formula & symmetry & case & method & remark & result \\
\hline
c-CH2CH2CHCHCH/Rh(211) & - & - & optB88-vdW//rev-vdW-DF2 & the same calculation in rev-vdW-DF2 missed its lab check & formation energy ΔEf with respect to gaseous CH4 and H2 3.12 eV \\
D022 Ga3Hf & I4/mmm & r2SCAN-optimized geometry & r2SCAN & - & G/A (ballistic) across (001) 0.463 ×10¹⁵ S/m²; G/A (ballistic) across (100) 0.526 ×10¹⁵ S/m²; G/A (ballistic) across (110) 0.480 ×10¹⁵ S/m²; G/A (ballistic) across (101) 0.525 ×10¹⁵ S/m²; G/A (ballistic) across (111) 0.484 ×10¹⁵ S/m² \\
underdense amorphous InGaZnO4 of density 5.53 g/cm³ & - & O atom (neighbours Zn at 1.93 Å (which has 3 O), Zn at 1.98 Å (4 O), Zn at 2.07 Å (5 O), In at 2.41 Å (6 O); 4.96 Å from the defect) at an O vacancy holding one H (charge 0; as H on metal; the missing O was bonded to 3 In and 1 Ga; nearest metals Ga at 1.9 Å, In at 2.6 Å, In at 2.6 Å, In at 3.2 Å and Ga at 3.2 Å) & LAK on r2SCAN geometries & not checked against measurements; a learned potential made the glass; this form is never the stable one in HSE06 & A_iso(¹⁷O) -27.9 MHz; principal value of A(¹⁷O) with the smallest magnitude -14.8 MHz; intermediate-magnitude principal value of the ¹⁷O hyperfine tensor -15.1 MHz; largest-magnitude principal component of the oxygen-17 hyperfine interaction -53.7 MHz \\
amorphous phase of In-Ga-Zn-O with 4:1:1 cation stoichiometry & - & O atom (bonded to 2 In and 2 Ga at 2.00 to 2.24 Å), defect-free, melt-quenched sample 2 & r2SCAN with semicore states & such values missed their lab check; a learned potential made the glass & ¹⁷O C_Q 2.46 MHz \\
α-cristobalite SiO2(101) with 4.9 single Si-OH groups per nm² & - & reaction O-H* + HfCp(NMe2)3 → O-Hf(C5H5)(NMe2)2* + HNMe2 (first ligand exchange), 1.63 nm² simulation cell & ωB97M-V//r2SCAN+rVV10 & r2SCAN+rVV10 missed its lab check on barriers; a lower path may exist & energy barrier measured from the adsorbed state 0.12 eV; ETS − E(separated reactants) -0.98 eV; activation energy of the reverse reaction starting from the adsorbed products 1.39 eV; ΔE‡_overall, largest rise from any state to a subsequent one, desorption step included 0.78 eV \\
dissociative (e,2e) reaction of gas-phase WHCl4 leading to neutral WCl4 and the H⁺ ion & - & - & PBE0-D3(BJ)//ωB97X-D3(BJ) & not checked against measurements & 0 K thermochemical threshold energy 15.47 eV \\
amorphous Si3N4 with 4.3 NH2 and 4.3 NH per nm² & - & surface N atom (bonded to 2 H and Si, and to Al of the adsorbate; 0.9 Å below the adsorbate-free surface's top heavy atom) beside intact adsorbed AlMe3, coverage 0.86 per nm² & PBEsol ΔSCF on r2SCAN+rVV10 geometries & its lab check passed, but had no case like this; one small patch, and a learned potential made the glass; the surface is metastable, as it has a lower form & N 1s binding energy (referenced to the vacuum level of the adsorbate-free surface, calibrated to one measured line) 403.22 eV; N 1s core-level shift with respect to the substrate line 2.06 eV \\
(001)-oriented GaAs with a clean c(4×4)α surface & - & reaction Ga(CH3)3(g) → Ga(CH3)2* + CH3* (dissociative adsorption; Ga(CH3)2 goes to the As atom and CH3 to the Ga atom) at the two atoms of one dimer (bare Ga and bare As), site: central dimer of a block, cell area: 1.28 nm² & r2SCAN+rVV10 & - & Ga-As bond length of the newly formed bond in the product 2.48 Å; C-Ga bond length of the newly formed bond in the product 1.96 Å \\
a-InZnO (In:Zn = 1:5) & - & Zn atom (bonded to 5 O; 3.58 Å from the defect) at an O vacancy holding one H (charge +1; as H on metal; the missing O was bonded to 4 Zn; nearest metals Zn at 1.8 Å, Zn at 1.8 Å, Zn at 2.4 Å, Zn at 2.9 Å and Zn at 3.1 Å) & r2SCAN & such values missed their lab check; a learned potential made the glass & ⁶⁷Zn quadrupole coupling constant (C_Q) 19.1 MHz; η (EFG) 0.68 \\
a-InZnO (In:Zn = 1:3) & - & Zn atom (neighbours O at 1.91, 1.92 and 2.00 Å; nearest metal Zn at 3.00 Å; 2.01 Å from the defect) at an O vacancy (charge +1; the missing O was bonded to 1 In and 3 Zn; nearest metals Zn at 1.9 Å, Zn at 2.0 Å, Zn at 2.4 Å, In at 2.6 Å and Zn at 3.1 Å) & LAK on r2SCAN geometries & not checked against measurements; a learned potential made the glass; it may ionize in a larger cell; the isotropic part lacks core polarization; this form is never the stable one in HSE06 & a_iso(⁶⁷Zn) 129 MHz; zinc-67 principal hyperfine parameter A of smallest magnitude 120 MHz; principal ⁶⁷Zn HFCC (middle in magnitude) 123 MHz; largest-magnitude ⁶⁷Zn A-tensor principal component 144 MHz \\
gaseous ScI2 & - & - & PBE0-D3(BJ) & - & d(Sc-I), centre to ligand 2.669 Å; central Sc atomic charge from intrinsic atomic orbitals 0.95 e; Bader charge of the central Sc atom 1.41 e \\
zirconium disilicide & Cmcm & Pt atom occupying a Si lattice site, Si site, Wyckoff 4c, nearest neighbor Si, dNN = 2.39 Å & PBEsol & not checked against measurements & formation energy relative to the most stable Pt site in the extreme Zr-rich limit, where a native defect has zero formation energy 0.61 eV; formation energy relative to the most stable Pt site in the extreme Si-rich limit, where a native defect has zero formation energy 1.38 eV; formation energy above that of the most favorable Pt site, for chemical potentials at the middle of their allowed range 0.61 eV \\
diffusion of the Si vacancy along the coincidence interface of tetragonal MoSi2(110) with two sheets of graphene & - & 4:13 surface unit cell match, twist angle 13.9°, graphene strain 2.1% and 1.8% & rev-vdW-DF2 & the same calculation in r2SCAN missed its lab check; an idealized interface & defect formation energy at the boundary minus that of the same defect in bulk MoSi2 -1.45 eV \\
InAs (F-43m) with Te on 3.7% of the As sites (6.6×10²⁰ cm⁻³) & - & periodic array of neutral dopants, at the undoped r2SCAN+rVV10 lattice, no spin-orbit coupling & TASK on r2SCAN geometries & not checked against measurements & rms electron–impurity matrix element times supercell volume at momentum transfer 0.60 Å⁻¹, 1.21 eV from the band edge 28 eV Å³ \\
adsorbate-free Ir (111) facet & - & Cl atom (in Cl3Hf; bonded to Hf; one of 2 alike) of the adsorbed product of the step HfCl4 → HfCl3* + Cl*, coverage 0.98 × 10¹⁴ cm⁻² & r2SCAN+rVV10 & the product may have lower forms & r(Cl-Hf) 2.33 Å; vertical offset Δz from the highest non-H atom of the pre-adsorption surface 3.7 Å \\
4H-silicon carbide & P6_3mc & Ar interstitial, optimal growth conditions for doping, Ar at 0 eV on a chemical-potential scale where the pure element is 0 & r2SCAN with HSE06 band edges & a lower state may be missing; not checked against measurements & defect formation energy ΔHD,q (q = +2, EF = EV) 10.65 eV; defect formation energy ΔHD,q (q = +1, EF = EV) 12.02 eV; defect formation energy ΔHD,q (q = 0, EF = EV) 13.78 eV; defect formation energy at mid-gap 13.59 eV \\
a-GaZnO (Ga:Zn = 1:1) & - & Ga atom (bonded to 4 O; 3.46 Å from the defect) at interstitial H (charge -1; as a hydroxyl; nearest metals Zn at 2.3 Å, Ga at 2.3 Å, Ga at 2.5 Å, Ga at 3.2 Å and Zn at 3.3 Å) & LAK on r2SCAN geometries & such values missed their lab check; a learned potential made the glass; it may ionize in a larger cell; metals trap two of the electrons, and in HSE06 such forms are almost never as stable as charge +1; includes a lasting rearrangement of the glass & C_Q (e²qQ/h) of ⁷¹Ga -21.0 MHz \\
H2* → 2 H* on O-precovered Mo(321) (10.8 O/nm²) & - & periodic surface cell of 1.11 square nanometres & harmonic transition-state theory on optB88-vdW//rev-vdW-DF2 & the same calculation in rev-vdW-DF2 missed its lab check on clean surfaces' barriers; may be too fast, as any rise to the separated fragments isn't counted & log10 of the site-normalized backward rate constant in s⁻¹ at unit coverages, 300 °C 2.1 \\
an O vacancy near the interface of HfO2/SiO2 on Si(110) & - & 0.6 Å into the amorphous SiO2 from interface 2, the first interface of SiO2 with HfO2, at a site bonded to 2 Hf + 1 Si & HISS & one site in one model; not converged with the cell's size; the same calculation in HSE06 missed its lab check & ε(+2/0) − E_VBM, Si 1.22 eV \\
gas-phase dissociative electron attachment e⁻ + AlH2(SiMe3) → AlH(SiMe3)⁻ + H & - & - & B2GP-PLYP-D3(BJ)//ωB97X-D3(BJ) & not checked against measurements & 0 K thermochemical threshold energy 2.27 eV \\
diamond cubic silicon & Fd-3m & substitutional N atom neighboring a substitutional Pt atom, charge 0, spin 1/2, about C1 symmetry, nucleus: Si with 4 Si at 2.35 to 2.36 Å, 5.98 Å from the atom with the most spin & DD-PBE0 on HSE06 geometries & this charge is never the stable one & site spin magnetisation (Voronoi-cell integration) 0.031 electrons \\
clean (001) surface of C54-TiSi2 & - & reaction Hf(NMe2)4 → C8H23HfN4* + H* (by C-H scission; Hf(NMe2)4 = tetrakis(dimethylamido)hafnium) at a full inhibitor layer of butylphosphonic acid (bound by BuPO3H2 → PC4H10O3* + H*; 3.8 per nm²), 1.57 nm² periodic slab model & r2SCAN+rVV10 & not checked against measurements; the slab has a lower form & reaction energy from the separated reactants to the adsorbed products 0.22 eV \\
monoclinic hafnium oxide & P2_1/c & Tc atom occupying a Hf lattice site, spin magnetic moments of 1 and 0 μB in charge states -2 and -3, respectively & HISS & one charge is never the lowest (negative U); a lower electronic state was found; such values missed their lab check & structural relaxation energy of the q = -2 state from the atomic positions of the q = -3 state 1.72 eV; structural relaxation energy of the q = -3 state from the atomic positions of the q = -2 state 1.32 eV \\
Al on Si's site near the interface of nitrided SiO2 on the polar faces of 4H-SiC & - & 3.1 Å into the 4H-SiC from interface 1, the Si face, (0001), of 4H-SiC against nitrided SiO2 & HISS & one site in one model; shallow levels aren't counted & equilibrium charge state for EF = E_VBM of 4H-SiC 0.00 e; lowest-formation-energy charge state at the 4H-SiC conduction band minimum -1 e \\